Simulation summary

## Zn2In2GaAs3Te2 (C2)
r2SCAN+rVV10 results
binding energy of a hydrogen-like donor: 4.4 meV
orbital radius of a hydrogen-like donor: 121.7 Å
static permittivity that screens a point charge: 13.3

## Cu5O4Cl (P21/m), (201) surface
r2SCAN+U+rVV10 results
surface energy: 1.0 J/m2

## RbY21Ni14Si14Cl14 (P-3)
r2SCAN+rVV10 results
shear modulus: 14 GPa
Young's modulus: 36 GPa

## Pt3Tl2Ga (P6/mmm)
r2SCAN results
shear modulus: 41 GPa
Young's modulus: 109 GPa

## KCa6V4O17 (C2/m)
r2SCAN+U results
calculated least direct gap: 0.95 eV

## Ba3SrC6 (Pm), N on C's site
a hydrogen-like model (on r2SCAN+rVV10's band mass) results
remark: a hydrogen-like estimate
defect's deepest level, from the nearer band edge: 0.08 eV
dopant donor level below the conduction-band bottom: 0.08 eV

## Mn2BiTe (P-6m2)
r2SCAN results
shear modulus: 19 GPa
Young's modulus: 51 GPa

## Hf3NiPt2Sn3 (Imm2)
r2SCAN results
formation energy: -0.9 eV/atom